DFT results

Q: What does rev-vdW-DF2+SOC give for a slab model of the (0001) surface of FeCo4 (approximately 8 Å thick, {111} in cubic notation, with nickel replacing the outermost cobalt)?
A: The DOS within ~0.2 eV of E_F is 1.187 states/eV per atom, the maximum local spin moment is 2.469 μB and the maximum absolute site-resolved orbital moment m_orb is 0.079 μB.

Task: estimate the r2SCAN+rVV10 result for the (11-20) surface of CaBSi [P-6m2] (10.6 Å film).
Answer: DOS within ~0.2 eV of E_F 0.387 states/eV per atom

Q: What does HISS give for the (101) surface of HfTa4Si3 [I4/mcm] (6.8 Å film)?
A: The DOS within ~0.2 eV of E_F is 0.345 states/eV per atom.

Task: estimate the r2SCAN meta-GGA result for Sc5Co4Ga [P4/mmm].
Answer: DOS within ~0.2 eV of E_F 0.372 states/eV per atom, degree of spin polarisation around E_F 11.84 % and maximum local spin moment 1.256 μB

Task: estimate the HSE06 hybrid DFT result for a slab model of the (100) surface of Ta3Mo (approximately 9 Å thick, {110} in cubic notation, with tungsten replacing the outermost molybdenum).
Answer: DOS within ~0.2 eV of E_F 0.739 states/eV per atom

Task: estimate the HSE06 hybrid DFT result for a (110) slab of Li2PtAl [F-43m] (t_film = 10.6 Å).
Answer: DOS within ~0.2 eV of E_F 0.290 states/eV per atom

Q: What does r2SCAN+SOC give for a nanosheet of Ge2Te3 [P-31m] (1-layer-thick film)?
A: The DOS within ~0.2 eV of E_F is 0.447 states/eV per atom.

Q: What does WC give for ordered GaAs0.5Sb0.5 [P2_1]?
A: The DOS within ~0.2 eV of E_F is 0.391 states/eV per atom.

Q: What does DFT (PBEsol) give for a (10-10) slab of ScPdP [P-62m] (t_film = 5.7 Å)?
A: The DOS within ~0.2 eV of E_F is 0.528 states/eV per atom.

Task: estimate the DFT (PBEsol) result for a (10-11) film of Cr2Pd2C (about 7 Å thick (on the ordered crystal's own axes), with Mn for the outermost Cr) (remark: doubtful).
Answer: DOS within ~0.2 eV of E_F 0.865 states/eV per atom, degree of spin polarisation around E_F 0.17 % and maximum local spin moment 2.639 μB

Task: estimate the HSE06 hybrid DFT result for LaAuZn2In [I-4m2].
Answer: DOS within ~0.2 eV of E_F 0.546 states/eV per atom

Q: What does HSE06 hybrid DFT give for the (110) surface of Nb4Mo [I4/m] (10.3 Å film)?
A: The DOS within ~0.2 eV of E_F is 0.782 states/eV per atom.

Task: estimate the DFT (PBEsol) result for a (110) slab of V8AlGe2 [C2/m] (t_film = 7.9 Å).
Answer: DOS within ~0.2 eV of E_F 1.132 states/eV per atom

Task: estimate the r2SCAN meta-GGA result for a (100) slab of ScRh2Si [I4/mmm] (t_film = 6.2 Å).
Answer: DOS within ~0.2 eV of E_F 0.782 states/eV per atom

Q: What does r2SCAN+D3(BJ)-ATM+SOC give for a (110) slab of HfNbTi3C5 [I4mm] (t_film = 4.4 Å)?
A: The DOS within ~0.2 eV of E_F is 0.254 states/eV per atom.

Q: What does r2SCAN meta-GGA give for a (100) slab of ThCo2P2 [P4/nmm] (t_film = 6.0 Å)?
A: The DOS within ~0.2 eV of E_F is 0.656 states/eV per atom, the degree of spin polarisation around E_F is 1.68 % and the maximum local spin moment is 0.339 μB.

Task: estimate the r2SCAN+rVV10 result for TaRuCoZn [F-43m].
Answer: DOS within ~0.2 eV of E_F 0.127 states/eV per atom

Task: estimate the DFT-LDA result for a (100) slab of MgSc2Pt2 [P4/mbm] (t_film = 11.2 Å) (remark: doubtful).
Answer: DOS within ~0.2 eV of E_F 0.809 states/eV per atom

Task: estimate the r2SCAN meta-GGA result for a (110) slab of MoRuAl [I4mm] (t_film = 6.2 Å).
Answer: DOS within ~0.2 eV of E_F 0.609 states/eV per atom

Q: What does DFT (PBEsol) give for Nb8Ir [I4/mmm]?
A: The DOS within ~0.2 eV of E_F is 0.779 states/eV per atom, the modulus of rigidity (Hill average) is 65.07 GPa, the Hill-averaged Young's modulus is 176.6 GPa, the single-crystal elastic constant C11 is 322.7 GPa, the single-crystal elastic constant C12 is 148.2 GPa and the single-crystal elastic constant C13 is 152.7 GPa.

Q: What does r2SCAN meta-GGA give for the (101) surface of Nb4WGe3 [I4/mcm] (11.4 Å film)?
A: The DOS within ~0.2 eV of E_F is 0.468 states/eV per atom.

Task: estimate the r2SCAN+SOC result for a (110) slab of Ta6Ru5Rh [C2/m] (t_film = 8.1 Å).
Answer: DOS within ~0.2 eV of E_F 0.798 states/eV per atom

Q: What does HISS give for Ti2TaCu6 [P6/mmm]?
A: The DOS within ~0.2 eV of E_F is 0.367 states/eV per atom.

Q: What does MS-PBEl give for a slab model of the (001) surface of WCr (~12 Å thick, outermost W replaced by Mo)?
A: The DOS within ~0.2 eV of E_F is 0.856 states/eV per atom.